First-principles data

Sn3Ge2Pb (space group I-4m2)
functional: DFT (PBEsol)
theoretical band gap: 0.0 eV